Relaxed structures from a DFT study of the reaction SiH3N(CH3)2* → SiH2N(CH3)2* + H* on Si-terminated NiSi2(111) precovered with 5.2 CH2CHCH2 per nm²

They can include metastable forms and reference structures, such as a clean host or a free molecule. Learned potentials proposed many of the starting structures, and made any amorphous part.

A slab (C18H30Ni36Si72), relaxed in rev-vdW-DF2 with the first 54 atoms held:
156
Lattice="11.5344 0 0 -5.7672 9.9891 0 0 0 32.5" pbc="T T F"
Si 0 2.22 6
Si 3.845 2.22 6
Si 7.69 2.22 6
Si -1.922 5.55 6
Si 1.922 5.55 6
Si 5.767 5.55 6
Si -3.845 8.879 6
Si 0 8.879 6
Si 3.845 8.879 6
Ni 1.922 1.11 6.785
Ni 5.767 1.11 6.785
Ni 9.612 1.11 6.785
Ni 0 4.44 6.785
Ni 3.845 4.44 6.785
Ni 7.69 4.44 6.785
Ni -1.922 7.769 6.785
Ni 1.922 7.769 6.785
Ni 5.767 7.769 6.785
Si 0 0 7.57
Si 3.845 0 7.57
Si 7.69 0 7.57
Si -1.922 3.33 7.57
Si 1.922 3.33 7.57
Si 5.767 3.33 7.57
Si -3.845 6.659 7.57
Si 0 6.659 7.57
Si 3.845 6.659 7.57
Si 1.922 1.11 9.139
Si 5.767 1.11 9.139
Si 9.612 1.11 9.139
Si 0 4.44 9.139
Si 3.845 4.44 9.139
Si 7.69 4.44 9.139
Si -1.922 7.769 9.139
Si 1.922 7.769 9.139
Si 5.767 7.769 9.139
Ni 0 0 9.924
Ni 3.845 0 9.924
Ni 7.69 0 9.924
Ni -1.922 3.33 9.924
Ni 1.922 3.33 9.924
Ni 5.767 3.33 9.924
Ni -3.845 6.659 9.924
Ni 0 6.659 9.924
Ni 3.845 6.659 9.924
Si 0 2.22 10.709
Si 3.845 2.22 10.709
Si 7.69 2.22 10.709
Si -1.922 5.55 10.709
Si 1.922 5.55 10.709
Si 5.767 5.55 10.709
Si -3.845 8.879 10.709
Si 0 8.879 10.709
Si 3.845 8.879 10.709
Si 7.722 0.006 12.296
Si -1.899 3.34 12.294
Si 1.957 3.31 12.274
Si 5.797 3.333 12.299
Si -3.838 6.658 12.324
Si 0.01 6.665 12.281
Si 3.895 6.656 12.287
Si -5.708 9.967 12.303
Si -1.909 9.963 12.302
Ni 0.037 2.205 13.01
Ni 3.872 2.193 13.012
Ni 1.95 5.542 12.981
Ni -1.901 5.564 13.025
Ni 0.025 8.879 13.023
Ni 3.902 8.867 13.035
Ni 7.719 2.236 13.052
Ni 5.777 5.548 13.102
Ni -3.815 8.86 13.115
Si 9.649 1.098 13.748
Si 1.955 7.753 13.712
Si 5.788 1.109 13.805
Si 0.027 4.445 13.753
Si 3.848 4.403 13.769
Si 1.968 1.11 13.859
Si 7.729 4.462 13.854
Si -1.88 7.761 13.878
Si 5.8 7.769 13.955
Si 0.063 2.23 15.397
Si 2.029 5.535 15.361
Si 3.935 2.234 15.505
Si 7.74 2.229 15.505
Si -1.836 5.559 15.511
Si 0.075 8.858 15.481
Si 3.95 8.917 15.508
Si 5.91 5.649 15.64
Si -3.741 8.937 15.626
Ni 2.023 7.814 15.914
Ni 5.844 1.069 16.044
Ni 9.68 1.151 15.978
Ni 0.103 4.443 15.985
Ni 4.045 4.465 15.987
Ni 1.996 1.228 16.124
Ni 7.795 4.455 16.114
Ni -1.8 7.752 16.145
Ni 5.84 7.856 16.256
Si 2.008 9.968 16.843
Si -1.803 3.337 16.88
Si 5.886 3.303 16.924
Si 0.23 6.603 16.907
Si 3.941 0.028 16.978
Si 0.056 0.158 16.995
Si 3.629 6.538 17.011
Si -3.719 6.692 17.058
Si 1.344 3.161 17.505
H 3.565 3.892 18.397
C 2.543 4.241 18.594
C 2.529 5.792 18.558
C 1.104 6.397 18.629
C -1.296 3.141 18.72
C 7.932 0.034 18.762
C -0.009 0.891 18.785
C 0.069 2.428 18.819
C 5.757 2.914 18.82
H 3.933 8.671 18.836
C 3.525 0.002 18.871
H 8.301 1.06 18.942
H 4.796 2.377 18.889
H -3.155 9.367 18.867
H 6.536 2.163 19.01
C -3.632 6.597 18.992
H -1.223 4.168 19.121
H 1.151 7.394 19.091
H 3.211 1.015 19.177
H 7.881 5.513 19.191
H 1.16 9.974 19.209
H 0.858 0.462 19.309
H 10.638 0.53 19.324
H 9.459 2.63 19.314
H 0.472 5.763 19.281
H -2.647 6.972 19.313
H 5.781 7.04 19.376
C 3.087 9.044 19.426
H 3.067 6.138 19.459
H 2.311 3.92 19.632
H -0.88 8.419 19.593
H 5.142 4.834 19.736
C 6.795 7.269 19.728
H 0.51 2.7 19.798
C 5.83 3.988 19.844
C -1.259 9.422 19.827
C 2.951 8.613 20.684
C -4.591 8.115 20.755
C 4.928 0.043 20.942
C 6.668 3.972 20.887
H 7.37 3.146 21.038
H 3.661 7.91 21.125
H -3.604 8.383 21.141
H 4.581 1.044 21.213
H 6.079 8.57 21.243
H 2.127 8.947 21.32
H 6.691 4.786 21.613
H -0.134 9.553 21.623
